Crystal  Symmetry  Case  Method  Result
Ga₂Ti₃HfN₂  #156  -  PBEsol  lowest zone-centre optic mode frequency (negative when imaginary) 81.37 cm^-1; phonon-induced electrical resistivity parallel to the basal plane at 300 K 21.73 μΩ-cm; phonon-limited electrical resistivity ρ_c at 300 K 44.54 μΩ-cm; total EPC strength λ 0.285; electron mean free path λ (300 K) 7.836 nm
HfSSe  #156  -0.8% (0001) biaxial strain  rVV10  lowest zone-centre optic mode frequency (negative when imaginary) 18.75 cm^-1